beta-BeO, +2% biaxial strain in the (001) plane; Tersoff (force field); E(ε) − E(0) 9.300 meV atom⁻¹; mean in-plane stress σ_∥ (positive = tensile) 8.640 GPa